At the LDA level, the (010) face of rubidium iridium oxide (Rb4IrO4) (C2/m) (9.7 Å film) (remark: doubtful: it includes the strain energy of another functional's geometry) shows an E_surf of 0.70 J m-2. At the SOGGA level, the (11-20) face of Ba-Cu-Zn compound BaCuZn2 (R-3m) (4.3 Å film) (remark: doubtful: it includes the strain energy of another functional's geometry) shows an E_surf of 0.88 J m-2. According to r2SCAN, the (101) face of Sr-Ca-Au compound SrCa2Au3 (P4/mmm) (13.8 Å film) has an E_surf of 0.84 J m-2. At the PBEsol level, the (11-20) face of magnesium platinum silicide (Mg4PtSi2) (R-3m) (6.6 Å film) shows an E_surf of 0.99 J m-2.